{"compound": "H/Mo(110) at a coverage of 7.2 atoms/nm²", "system": "recoil ejection of H from the surface, outermost H atom with 3 H-Mo bonds to the surface, 3.318 eV recoil along the outward surface normal, 0.84 nm² cell, 0 K, single trajectory", "method": "r2SCAN molecular dynamics", "restoring force on H at 2.19 fs [eV/Å]": 1.67, "restoring force on H at 4.73 fs [eV/Å]": 2.00, "restoring force on H at 7.45 fs [eV/Å]": 1.77, "restoring force on H at 12.22 fs [eV/Å]": 0.65, "restoring force on H at 19.29 fs [eV/Å]": 0.26}
{"compound": "GaAs(110), with one OH on each top Ga and one H on each top As", "system": "recoil ejection of H from the surface, kick along the outward normal to the H atom, which has 1 H-O bond to the surface and is outermost, 1.35 nm² cell at 0 K, one trajectory after a recoil of 6.189 eV", "method": "r2SCAN molecular dynamics", "restoring force on H at 1.63 fs [eV/Å]": 5.07, "restoring force on H at 3.69 fs [eV/Å]": 4.68, "restoring force on H at 7.06 fs [eV/Å]": 1.41, "restoring force on H at 12.51 fs [eV/Å]": 0.31, "restoring force on H at 19.84 fs [eV/Å]": 0.06}
{"compound": "H/Cu(111) at a coverage of 27.3 atoms/nm²", "system": "recoil ejection of H from the surface, outermost H atom with 3 H-Cu bonds to the surface, 2.684 eV recoil along the outward surface normal, 0.66 nm² cell, 0 K, single trajectory", "method": "r2SCAN molecular dynamics", "remark": "may be off, as the trajectory didn't conserve energy well", "restoring force on H at 2.45 fs [eV/Å]": 1.71, "restoring force on H at 5.42 fs [eV/Å]": 1.90, "restoring force on H at 9.63 fs [eV/Å]": 0.69, "restoring force on H at 15.15 fs [eV/Å]": 0.28, "restoring force on H at 21.57 fs [eV/Å]": 0.11}